Task: estimate the HSE06 on r2SCAN+rVV10 geometries result for ZrO2, tetragonal, S.G. P42/nmc, cation sites 6.25% Sr and 6.25% Mo (zero pressure, one Zr28Sr2Mo2O64 SQS) (remark: the same calculation in r2SCAN+rVV10 missed its lab check).
Answer: energy relative to the polar Pca21 phase -33.3 meV per formula unit

Task: estimate the HSE06 ΔSCF on r2SCAN geometries result for Nb on Zr's site next to interstitial F in monoclinic ZrO2 (P21/c) (charge 0, atom: Nb with 7 O at 1.92 to 2.30 Å, part of the defect) (remark: such values missed their lab check, which had only other elements).
Answer: core-level Nb 3d binding-energy shift (relative to Nb on Zr's site at charge +1) -0.30 eV

Task: estimate the HSE06 on r2SCAN geometries result for an O atom (bonded to 3 In and 1 Ga at 1.86 to 2.34 Å) in amorphous In-Ga oxide (In:Ga = 1:2) (defect-free, quenched sample 7) (remark: such values missed their lab check; a learned potential made the glass).
Answer: quadrupole coupling C_Q of ¹⁷O -2.49 MHz

Task: estimate the harmonic transition-state theory on rev-vdW-DF2 result for the surface reaction NH3_ads → NH2_ads + H_ads on Rh(211) with 5.6 × 10¹⁴ cm⁻² of preadsorbed Cl (1.07 nm² surface supercell) (remark: this method missed its lab check on clean surfaces' barriers; the barrier may be too high, as the path starts above the reactants' lowest state; the layer rearranges into a higher form than its reference, and a lower one may exist).
Answer: log10 of the forward rate constant in s⁻¹ (200 °C) -2.6, log10 of the forward rate constant in s⁻¹ (300 °C) 0.1, log10 of the forward rate constant in s⁻¹ (400 °C) 2.0 and log10 of the backward rate constant in s⁻¹ (300 °C, per site at unit coverages) 4.9

Task: estimate the r2SCAN-D4//ωB97X-D3(BJ) result for the gas-phase reaction SiHCl2OH + H2O → SiHCl(OH)2 + HCl.
Answer: reaction enthalpy at 298 K -15.2 kJ/mol

Q: What does r2SCAN+rVV10 give for the etch step (*Si)2SnCl2 + Cl(g) → (*Si)SnCl3 + *Si• (Cl• breaking the Sn-Si back bond, from the Sn side; once the site has reacted with 1 Cl2; Sn in place of the reacting Si atom) on Si(100)-(2×1) surface with every surface dimer terminated by one Cl per atom (surface unit cell of 1.18 nm²) (remark: includes the strain of a crowded layer; without the halogen atom's spin-orbit coupling)?
A: The zero-point correction to the adsorption energy before reaction is 0.01 eV and the zero-point correction to the reaction energy (from the separated reactants to the product) is 0.03 eV.

Q: What does harmonic transition-state theory on optB88-vdW//rev-vdW-DF2 give for N2* → 2 N* on NH-precovered Mo(321) (12.6 NH/nm²) (1.11 nm² surface supercell) (remark: the same calculation in rev-vdW-DF2 missed its lab check on clean surfaces' barriers; the barrier may be too high, as the path starts above the reactants' lowest state; the layer rearranges into a higher form than its reference, and a lower one may exist; any barrier to entering the layer is left out)?
A: The log10 of the reaction probability per collision from the gas (300 °C, if the layer doesn't block it) is -5.2.

Q: What does rev-vdW-DF2 give for the band of the O-H stretch of hydrogen-bonded OH bonded to Hf and Si (one mode per cell) at the reacting site before the step O-HfBr3* + NH3 → O-HfBr2(NH2)* + HBr (earlier: HfBr4 binds at O-H and loses Br as HBr) on α-cristobalite SiO2(101) slab bearing 4.9 single silanols (≡Si-OH) per square nanometer of surface (1.6 nm² supercell) (remark: such values missed their lab check in r2SCAN+rVV10)?
A: The harmonic wavenumber is 3368 cm-1.

Task: estimate the ωB97M-V/SMD//B3LYP-D4 result for silicon–chlorine bond cleavage by HF in aqueous media on a halogen-etched silicon surface modeled as a Si(SiH3)3–Cl cluster (associative pathway, 3 additional explicit waters, etchant concentration 1 mol/L) (remark: this method missed its lab check).
Answer: electronic energy of the first transition state relative to the separated reactants (Si-F forms and H transfer) -19.1 kJ/mol

Task: estimate the ωB97M-V/C-PCM//B3LYP-D4 result for the aqueous reaction with reactants SiH3(CH3) and HF and products SiH2F(CH3) and H2 (purely implicit solvation in pure water, undissociated molecules at 1 M) (remark: checked against only a few measurements).
Answer: Gibbs energy of reaction at 25 °C -106.3 kJ/mol

Q: What does RPBE ΔSCF on r2SCAN+rVV10 geometries give for a surface Cu atom (bonded to 9 Cu, and to Al of the adsorbate; level with the adsorbate-free surface's top heavy atom; Cu-Cu 2.48 to 2.53 Å, Cu-adsorbate Al 2.52 Å; one of 2 alike) beside the adsorbed product of the step AlMe3 → AlMe2* + Me* on Cu(111) (clean surface) (adsorption density 1.14 nm⁻²) (remark: its lab check passed, but had no case like this; the product may have lower forms)?
A: The core-level Cu 2p3/2 binding energy (from the Fermi level, calibrated to one measured line) is 932.88 eV and the core-level Cu 2p3/2 binding-energy shift (relative to the substrate's own line) is 0.07 eV.

Q: What does HSE06 + one-dimensional multiphonon theory give for the Zn_Ga–N_O pair in IGZO (InGaZnO4) (P2/m) (cation-ordered structure, O site coordinated by 2 Ga + 2 Zn, average distance 1.99 Å, total magnetic moment 2 μB for q = +2 and 1 μB for q = +1, metastable configuration for q = +1) (remark: one charge is never the lowest (negative U); depends on where the coupling is taken; such values missed their lab check badly, and real capture can be far faster)?
A: The direct multiphonon capture cross-section at 300 K (hole capture at charge +1) is 2.2e-21 cm², the direct multiphonon capture cross-section at 150 K (hole capture at charge +1) is 1.2e-22 cm², the direct multiphonon capture cross-section at 450 K (hole capture at charge +1) is 9.6e-21 cm², the direct multiphonon capture coefficient at 300 K (hole capture at charge +1) is 1.8e-14 cm³/s and the activation energy of the capture cross-section near 300 K (hole capture at charge +1) is 0.10 eV.

Q: What does PBEsol on r2SCAN geometries give for dissolved Ag in Al (Fm-3m) (remark: the same calculation in r2SCAN missed its lab check on differences between solutes)?
A: The equilibrium activation energy of diffusion by vacancies, from its most stable site is 1.24 eV.

Task: estimate the PBEsol ΔSCF on r2SCAN+rVV10 geometries result for a surface W atom (bonded to 10 W, and to O of the adsorbate; 0.1 Å above the adsorbate-free surface's top heavy atom) beside intact adsorbed RuCpEt(CO)2 on W(110) (clean surface) (adsorption density 0.88 nm⁻²) (remark: its lab check passed, but had no case like this).
Answer: core-level W 4f7/2 binding energy (from the Fermi level, calibrated to one measured line) 31.42 eV and core-level W 4f7/2 binding-energy shift (relative to the substrate's own line) 0.02 eV

Q: What does r2SCAN on HSE06 geometries give for the Mg_Al–Ca_Al pair in wurtzite aluminum nitride (charge 0, spin 1, about Cs symmetry, nucleus: Al with 4 N at 1.86 to 1.94 Å, 1.94 Å from the atom with the most spin) (remark: the ground state is unsure; the isotropic part lacks core polarization)?
A: The isotropic ²⁷Al hyperfine coupling a is -10.4 MHz and the axial ²⁷Al hyperfine coupling b (A∥ = a + 2b) is 0.38 MHz.

Task: estimate the r2SCAN ΔSCF result for the Sn_Hf–Ca_Hf pair in monoclinic hafnium dioxide (P2_1/c) (charge -2, atom: Ca with 7 O at 2.21 to 2.43 Å, part of the defect) (remark: such values missed their lab check, which had only other elements).
Answer: core-level Ca 2p binding-energy shift (relative to Ca on Hf's site at charge -2) 0.10 eV, initial-state part of the Ca 2p shift (relative to Ca on Hf's site at charge -2) 0.10 eV and final-state (screening) part of the Ca 2p shift (relative to Ca on Hf's site at charge -2) 0.00 eV

Task: estimate the DFT (r2SCAN) result for Sb on Hf's site in HfC (Fm-3m) (rich limits set by the pure elements or spontaneous vacancies, ignoring other compounds) (remark: not checked against measurements).
Answer: solution energy (Hf-rich, Sb from bulk Sb) 6.07 eV and solution energy (C-rich, Sb from bulk Sb) 4.63 eV

Q: What does optB88-vdW//rev-vdW-DF2 give for the reaction NH* + O* → OH* + N* on Si/Ti-terminated C54-TiSi2(131) (axes a < b < c) (remark: not checked against measurements)?
A: The reaction energy (each species adsorbed separately) is 0.85 eV.

Q: What does r2SCAN ΔSCF on r2SCAN+rVV10 geometries give for a surface In atom (bonded to 3 As, and to C of the adsorbate; 0.1 Å below the adsorbate-free surface's top heavy atom) beside the adsorbed product of the step ZnEt2 → ZnEt* + Et* on bare InAs(110) (coverage 0.64 per nm²) (remark: its lab check passed, but had no case like this; the product may have lower forms)?
A: The core-level In 3d5/2 binding-energy shift (relative to the substrate's own line) is -0.26 eV, the initial-state part of the In 3d5/2 shift (relative to the substrate's own line) is -0.50 eV and the final-state (screening) part of the In 3d5/2 shift (relative to the substrate's own line) is 0.24 eV.

Task: estimate the RPBE//r2SCAN+rVV10 result for the reaction O(surface) + 2 HBr(g) → 2 Br(surface) + H2O(g) on initially bare hexagonal La2O3(0001), after replacing 3.3 O per nm² by 2 Br each (1.20 nm² cell) (remark: not checked against measurements; a rebuilt layer, which a real surface needn't reach).
Answer: mean reaction energy (from zero up to this coverage) -2.35 eV and mean reaction energy (from 1.7 per nm² up to this coverage) -2.80 eV

Q: What does HISS give for the O_i–O_i pair in beta-silicon nitride (total spin moment of 0 μB in the 0 charge state and 1 μB in the -1 charge state, with a metastable structure in the 0 charge state) (remark: from an extrapolated curve; such barriers missed their lab check, and real ones can be far lower)?
A: The classical capture barrier from the configuration-coordinate curves (hole capture at charge -1) is 0.11 eV.

Q: What does DFT (r2SCAN) give for substitutional Al on Mo sites at the MoSi2(110)/TaN(0001) interface (tetragonal MoSi2, N-terminated WC-type TaN) (energetically preferred site, 0.71 nm² of interface per solute atom, 4:9 surface cells matched at 0.1°, mismatch strain of 2.8% and 2.5% taken up by TaN) (remark: an idealized interface, with no sites tried inside the TaN; a lower, rearranged form isn't counted; may not be fully relaxed)?
A: The shortest Al-N distance from the solute is 1.91 Å, the Bader charge of the Al solute is 2.09 e, the Hirshfeld magnetic moment of the Al solute is 0.01 μB and the Voronoi volume of the Al solute is 13.0 Å³.

Q: What does CCSD(T)//ωB97X-D3(BJ) give for the gas-phase dissociative electron attachment e⁻ + IrMe(CO)3 → Ir(CO)3⁻ + CH3 (remark: not checked against measurements)?
A: The thermochemical threshold energy at 0 K is 0.26 eV.

Task: estimate the DFT (PBEsol) result for polar orthorhombic (Pca21) Hf0.5Zr0.5O2 with Zn on 3.12% of the cation sites and compensating vacancies on 1.56% of the O sites ((111) film at +2% biaxial strain, one quasi-random Zr16Hf15ZnO63 cell, single domain, axis 1 the long one and 3 along the polarization as counted from fluorite) (remark: not checked against measurements).
Answer: elastic constant C44 71 GPa, elastic constant C55 59 GPa and elastic constant C66 95 GPa

Q: What does PBEsol ΔSCF on HSE06 geometries give for an N atom (bonded to 1 H at 1.03 Å and 3 Si at 1.84 to 1.87 Å; bonded to the added H; 1.1 Å into the 4H-SiC from the interface) at interstitial H (charge +1; 1.9 Å into the 4H-SiC from the interface) in a stack of nitrided SiO2 on 4H-SiC(11-20) (remark: atoms' shifts narrowly missed their lab check; one small model of the interface)?
A: The core-level N 1s binding energy (from the valence band maximum of 4H-SiC, calibrated to one measured line) is 398.91 eV.

Q: What does r2SCAN on r2SCAN+rVV10 geometries give for a Cl atom (bonded to Si, and to Ta of the surface; one of 3 alike) of intact adsorbed SiHCl3 on adsorbate-free cubic-phase TaN(100) with structural distortion (adsorption density 0.65 nm⁻²) (remark: the thin slab distorts; the surface is metastable, as it has a lower form; partly dissociated, with a bond stretched by over 18%; at best metastable, as a reacted form is lower)?
A: The Bader charge of Cl (ground state) is -0.70 e, the Bader charge of Cl (with the core hole, counting its charge) is -0.06 e, the adsorbate's gain of Bader electrons with the core hole (which overstates the charge transfer) is 0.50 and the range of the initial-state Cl 2p3/2 shifts over the like atoms (highest less lowest) is 0.21 eV.

Q: What does HSE06-D3(BJ)//r2SCAN+rVV10 with a CCSD(T) cluster correction give for the etch step (*Ge)2(*SiH)Ge• + HCl(g) → (*Ge)2(*SiH)GeCl + H(g) (the dangling bond taking Cl from HCl) on H-covered Si0.5Ge0.5(100) surface (2×1, 1 H on each dimer atom) (1.22 nm² supercell) (remark: this method missed its lab check on barriers; one random arrangement of the alloy; semilocal DFT tends to lower or remove radicals' barriers)?
A: The activation barrier (from the adsorbed state) is 1.27 eV, the transition-state energy (relative to the separated reactants) is 1.09 eV, the reverse barrier (from the adsorbed products) is 0.26 eV and the overall barrier (largest rise from any state to a later one, desorption included) is 1.27 eV.

Q: What does r2SCAN+rVV10 give for ZrCl4 adsorbed on bare GaP(110) (coverage 0.80 per nm², intact)?
A: The shortest bond from adsorbate Zr to surface Ga is 3.15 Å, the shortest bond from adsorbate Zr to surface P is 2.90 Å, the shortest bond from adsorbate Cl to surface Ga is 2.42 Å and the largest change in Zr-Cl bond length on adsorption is 0.237 Å.

Q: What does DFT (PBEsol) give for diffusion of the pair of substitutional Si and a vacancy on Ti sites along the Σ5 (310)[001] symmetric tilt grain boundary in rock-salt TiN (remark: not checked against measurements)?
A: The segregation energy from the same defect in bulk TiN (negative if bound) is -0.87 eV.

Q: What does ωB97X-D3(BJ) give for the gas-phase reaction Ru(acac)2(CO) + cyclo[NHSiH2NHSiH2] → RuH(cyclo[NSiH2NHSiH2])(acac)2(CO) (second reactant: a molecular model of a silazane ring of two Si; surface modeled: silicon nitride; acac: acetylacetonate) (remark: the product's new H bridges the metal and a ligand's carbon; a species has a lower, rearranged form; the path may end in a higher isomer of the product)?
A: The H-N distance (broken bond, in the product) is 3.53 Å, the H-N Mayer bond order (broken bond, in the product) is 0.04, the Ru-H distance (new bond in the product) is 1.66 Å, the Ru-H Mayer bond order (new bond in the product) is 0.51, the Ru-N distance (new bond in the product) is 1.95 Å and the Ru-N Mayer bond order (new bond in the product) is 0.71.

Q: What does DFT (r2SCAN) give for an O atom (bonded to 1 In, 1 Ga and 2 Zn at 1.88 to 2.22 Å) in amorphous 2:1:2 indium-gallium-zinc oxide (melt-quench model no. 6, without defects) (remark: such values missed their lab check; a learned potential made the glass)?
A: The quadrupole coupling C_Q of ¹⁷O is -0.98 MHz and the field-gradient asymmetry η is 0.71.

Q: What does DFT (r2SCAN) give for an interstitial Ni atom in amorphous hydrogenated silicon carbonitride, a-SiCN:H, containing 39 at.% H (mean of per-cell minimum-energy sites) (remark: not checked against measurements; the glass is a bond-switching model)?
A: The transition level above valence band (+2/+1) is 0.22 eV and the transition level above valence band (+1/0) is 1.01 eV.